Q: What does DFT-PBEsol give for an I substitutional on Te (I_Te) (next to 3 La, 1 Sc and 2 Y) in lanthanum yttrium scandium telluride (La3Y2ScTe6) (space group P-1, No. 2) (on 1 of 18 sublattice sites)?
A: The substitution energy is 0.89 eV.

Task: estimate the hybrid DFT (HSE06) result for 211 MAX phase Ta2AlC (remark: doubtful: it includes the strain energy of another functional's geometry).
Answer: E_form -0.66 eV atom⁻¹

Q: What does DFT (LDA) give for a 2D sheet of Ga6Te5Se (space group Cm, No. 8) (thickness of 2 layers) (remark: doubtful)?
A: The electron affinity (EA) is 4.01 eV.

Task: estimate the HISS result for the Au-Sn compound AuSn2 (space group C2/c, No. 15).
Answer: calculated energy gap 0.00 eV
As measured, AuSn2 (Pbca) has a band gap of 0 eV (a metal, no gap).

Task: estimate the DFT (r2SCAN) result for the (1 0 0) face of Pd-Ni compound Pd3Ni7 (space group C2/m, No. 12) (19.1-Å-thick slab).
Answer: total magnetic moment per atom 0.68 Bohr magnetons per atom

Task: estimate the DFT (r2SCAN) result for an In substitutional on Si (In_Si) in La2Ni2GeSi (space group P4mm, No. 99) (on 1 of 4 sublattice sites).
Answer: density of states N(E) averaged over approximately EF ± 0.4 eV 0.736 states/eV per atom

Task: estimate the HISS result for W5MoN6 (space group P3m1).
Answer: density of states N(E) averaged over approximately EF ± 0.4 eV 0.523 states/eV per atom

Q: What does DFT (r2SCAN) give for an Al substitutional on Si (Al_Si) in Cs2SiH6 (space group Fm-3m, No. 225) (on 1 of 8 sublattice sites)?
A: The a-axis lattice constant is 8.563 Å, the average distance from the impurity site to the 6 nearest atoms is 1.738 Å and the atomic volume change ΔΩ/Ω0 is 1.414 %.

Q: What does DFT (r2SCAN) give for neutral antisite Sn on the Ge sublattice (Sn_Ge) (site 2 of 6) in ordered Sn0.4Ge0.6 (space group Cm, No. 8) (supercell of 30 atoms)?
A: The average nearest-neighbor outward relaxation at the defect site is 0.127 Å and the max. displacement of host atoms is 0.131 Å.

Q: What does optB86b-vdW give for a Mg2CdS2Se(1 0 0) slab (space group Cmc21, No. 36) (6.2-Å-thick slab)?
A: The ionization potential is 6.15 eV.

Q: What does r2SCAN+SOC give for a 2D sheet of zinc indium sulfide (Zn2In2S5) (space group R3m, No. 160) (1 layer thick)?
A: The calculated energy gap is 0.00 eV.
When bulk Zn2In2S5 (IIIa, R3m) is measured, the band gap is 2.7 eV (300 K, direct, E perpendicular to c, absorption).

Task: estimate the vdW-DF3-opt2 result for a Cl substitutional on Se (Cl_Se) in AgCuCdSnSe4 (space group I-4, No. 82) (on 1 of 20 sublattice sites) (remark: doubtful: it includes the strain energy of another functional's geometry).
Answer: substitution energy -0.48 eV